First-principles data

r²SCAN predicts that RbBe2PH2 in Cmcm has a conduction-band density-of-states effective mass of 0.61 m0, a conduction-band effective DOS at 300 K of 1.2e+19 per cm³, an energy distance from the lowest conduction band to the next of 1.02 eV, a m_h* of 1.2 m0, a density-of-states mass m_d* for holes of 1.6 m0 and a valence band effective density of states N_v at 300 K of 5.1e+19 per cm³.

r²SCAN predicts that Na4CuPt3O8 in C2/m, monoclinic has a conduction-band density-of-states effective mass of 17 m0, a conduction-band effective DOS at 300 K of 1.8e+21 per cm³, an energy of the next same-spin conduction band above the lowest conduction band of 0.87 eV, a m_h* of 4.3 m0, a density-of-states mass m_d* for holes of 5.1 m0 and a valence band effective density of states N_v at 300 K of 2.9e+20 per cm³.

r2SCAN+rVV10 predicts that cadmium iodide (CdI2) in P-3m1, trigonal has a conduction-band density-of-states effective mass of 1.2 m0, a conduction-band effective DOS at 300 K of 3.4e+19 per cm³, an energy distance from the lowest conduction band to the next of 0.04 eV, a m_h* of 1.5 m0, a density-of-states mass m_d* for holes of 5.3 m0 and a valence band effective density of states N_v at 300 K of 3.1e+20 per cm³.

r2SCAN+rVV10 gives K3Pr2TbSe6 in C2/m a conduction-band density-of-states effective mass of 1.3 m0, a conduction-band effective DOS at 300 K of 3.9e+19 per cm³, an energy distance from the lowest conduction band to the next of 0.35 eV, a m_h* of 0.74 m0, a density-of-states mass m_d* for holes of 1.4 m0 and a valence band effective density of states N_v at 300 K of 4e+19 per cm³.

r2SCAN+rVV10 predicts that ordered RbYTe0.5Se1.5 in P3m1, trigonal has a conduction-band density-of-states effective mass of 1.4 m0, a conduction-band effective DOS at 300 K of 4e+19 per cm³, an energy distance from the lowest conduction band to the next of 0.20 eV, a m_h* of 0.72 m0, a density-of-states mass m_d* for holes of 1.8 m0 and a valence band effective density of states N_v at 300 K of 6.3e+19 per cm³.

r2SCAN+U gives manganese(IV) sulfate (Mn(SO4)2) in R3, rhombohedral a conduction-band density-of-states effective mass of 9.2 m0, a conduction-band effective DOS at 300 K of 7e+20 per cm³, an energy of the next same-spin conduction band above the lowest conduction band of 0.00 eV, an energy of the opposite-spin conduction band minimum above the CBM of 1.87 eV, a m_h* of 9.3 m0 and a density-of-states mass m_d* for holes of 9.8 m0.

r²SCAN gives Rb3AgNp2O9 in P-3m1 a conduction-band density-of-states effective mass of 31 m0, a conduction-band effective DOS at 300 K of 4.4e+21 per cm³, an energy distance from the lowest conduction band to the next of 0.00 eV, a m_h* of 4.0 m0, a density-of-states mass m_d* for holes of 6.6 m0 and a valence band effective density of states N_v at 300 K of 4.2e+20 per cm³.

r²SCAN predicts that Y2Cr4Ga3N3 in C2/c, monoclinic has a conduction-band density-of-states effective mass of 1.3 m0, a conduction-band effective DOS at 300 K of 3.7e+19 per cm³, an energy of the next same-spin conduction band above the lowest conduction band of 0.05 eV, a m_h* of 1.7 m0, a density-of-states mass m_d* for holes of 3.4 m0 and a valence band effective density of states N_v at 300 K of 1.6e+20 per cm³.

r2SCAN+rVV10 predicts that RbCdP in P63/mmc, hexagonal has a conduction-band density-of-states effective mass of 0.11 m0, a conduction-band effective DOS at 300 K of 8.9e+17 per cm³, an energy distance from the lowest conduction band to the next of 0.59 eV, a m_h* of 0.41 m0, a density-of-states mass m_d* for holes of 1.1 m0 and a valence band effective density of states N_v at 300 K of 2.9e+19 per cm³.

r2SCAN+U gives CaMnTi(PO4)3 in Cc, monoclinic a conduction-band density-of-states effective mass of 0.90 m0, a conduction-band effective DOS at 300 K of 2.2e+19 per cm³, an energy of the next same-spin conduction band above the lowest conduction band of 0.59 eV, an energy of the opposite-spin conduction band minimum above the CBM of 1.09 eV, a m_h* of 2.3 m0 and a density-of-states mass m_d* for holes of 2.0 m0.

r²SCAN predicts that CePuO4 in R-3m, rhombohedral has a conduction-band density-of-states effective mass of 7.7 m0, a conduction-band effective DOS at 300 K of 5.4e+20 per cm³, an energy of the next same-spin conduction band above the lowest conduction band of 0.00 eV, an energy of the opposite-spin conduction band minimum above the CBM of 0.16 eV, a m_h* of 3.5 m0 and a density-of-states mass m_d* for holes of 3.7 m0.

r²SCAN gives Rb2NaHgF6 in I4/m a conduction-band density-of-states effective mass of 2.5 m0, a conduction-band effective DOS at 300 K of 1e+20 per cm³, an energy of the opposite-spin conduction band minimum above the CBM of 4.01 eV, a m_h* of 6.4 m0, a density-of-states mass m_d* for holes of 5.2 m0 and a valence band effective density of states N_v at 300 K of 2.9e+20 per cm³.

r2SCAN+rVV10 gives Rb2SiTeSeS in C2/m, monoclinic a conduction-band density-of-states effective mass of 1.2 m0, a conduction-band effective DOS at 300 K of 3.2e+19 per cm³, an energy distance from the lowest conduction band to the next of 0.58 eV, a m_h* of 1.9 m0, a density-of-states mass m_d* for holes of 3.0 m0 and a valence band effective density of states N_v at 300 K of 1.3e+20 per cm³.

r2SCAN+U predicts that Sc2TiVO6 in R3, rhombohedral has a conduction-band density-of-states effective mass of 23 m0, a conduction-band effective DOS at 300 K of 2.8e+21 per cm³, an energy of the next same-spin conduction band above the lowest conduction band of 0.01 eV, a m_h* of 6.0 m0, a density-of-states mass m_d* for holes of 8.2 m0 and a valence band effective density of states N_v at 300 K of 5.9e+20 per cm³.

r2SCAN+rVV10 gives Na3BaSr2Sb2As in Amm2 a conduction-band density-of-states effective mass of 0.42 m0, a conduction-band effective DOS at 300 K of 6.9e+18 per cm³, an energy distance from the lowest conduction band to the next of 0.16 eV, a m_h* of 0.40 m0, a density-of-states mass m_d* for holes of 0.68 m0 and a valence band effective density of states N_v at 300 K of 1.4e+19 per cm³.

r2SCAN+rVV10 gives C16H16ClNO2 in P-1, triclinic a conduction-band density-of-states effective mass of 9.5 m0, a conduction-band effective DOS at 300 K of 7.4e+20 per cm³, an energy distance from the lowest conduction band to the next of 0.03 eV, a m_h* of 7.3 m0, a density-of-states mass m_d* for holes of 4.7 m0 and a valence band effective density of states N_v at 300 K of 2.5e+20 per cm³.

r2SCAN+rVV10 gives Rb4OSe in Fddd, orthorhombic a conduction-band density-of-states effective mass of 0.34 m0, a conduction-band effective DOS at 300 K of 4.9e+18 per cm³, an energy distance from the lowest conduction band to the next of 1.12 eV, a m_h* of 18 m0, a density-of-states mass m_d* for holes of 19 m0 and a valence band effective density of states N_v at 300 K of 2.1e+21 per cm³.

r²SCAN gives Na2BeTiS4 in I-4, tetragonal a conduction-band density-of-states effective mass of 1.9 m0, a conduction-band effective DOS at 300 K of 6.6e+19 per cm³, an energy distance from the lowest conduction band to the next of 0.30 eV, a m_h* of 3.4 m0, a density-of-states mass m_d* for holes of 12 m0 and a valence band effective density of states N_v at 300 K of 1.1e+21 per cm³.

r2SCAN+rVV10 gives RbCaYCl6 in P-31c a conduction-band density-of-states effective mass of 13 m0, a conduction-band effective DOS at 300 K of 1.1e+21 per cm³, an energy distance from the lowest conduction band to the next of 0.00 eV, a m_h* of 7.9 m0, a density-of-states mass m_d* for holes of 14 m0 and a valence band effective density of states N_v at 300 K of 1.3e+21 per cm³.

r2SCAN+rVV10 gives Fr2HBr in R-3m, rhombohedral a conduction-band density-of-states effective mass of 0.45 m0, a conduction-band effective DOS at 300 K of 7.6e+18 per cm³, an energy distance from the lowest conduction band to the next of 1.53 eV, a m_h* of 4.9 m0, a density-of-states mass m_d* for holes of 12 m0 and a valence band effective density of states N_v at 300 K of 1e+21 per cm³.

r2SCAN+rVV10 predicts that C14H8ClCrHgNO3 in P21, monoclinic has a conduction-band density-of-states effective mass of 5.5 m0, a conduction-band effective DOS at 300 K of 3.3e+20 per cm³, an energy distance from the lowest conduction band to the next of 0.00 eV, a density-of-states mass m_d* for holes of 22 m0, a valence band effective density of states N_v at 300 K of 2.5e+21 per cm³ and a splitting of the top two valence bands of 0.00 eV.

r2SCAN+rVV10 predicts that RhTe6I3 in R-3c, rhombohedral has a conduction-band density-of-states effective mass of 0.72 m0, a conduction-band effective DOS at 300 K of 1.5e+19 per cm³, an energy distance from the lowest conduction band to the next of 0.33 eV, a m_h* of 0.52 m0, a density-of-states mass m_d* for holes of 2.6 m0 and a valence band effective density of states N_v at 300 K of 1.1e+20 per cm³.

r2SCAN+U predicts that LiVO2 in C2/m, monoclinic has a conduction-band density-of-states effective mass of 3.0 m0, a conduction-band effective DOS at 300 K of 1.3e+20 per cm³, an energy of the next same-spin conduction band above the lowest conduction band of 1.04 eV, a m_h* of 2.8 m0, a density-of-states mass m_d* for holes of 3.6 m0 and a valence band effective density of states N_v at 300 K of 1.7e+20 per cm³.

r2SCAN+U gives Ni6PdO8 in Fm-3m, cubic a conduction-band density-of-states effective mass of 2.0 m0, a conduction-band effective DOS at 300 K of 6.9e+19 per cm³, an energy of the next same-spin conduction band above the lowest conduction band of 0.78 eV, a m_h* of 1.4 m0, a density-of-states mass m_d* for holes of 2.1 m0 and a valence band effective density of states N_v at 300 K of 7.8e+19 per cm³.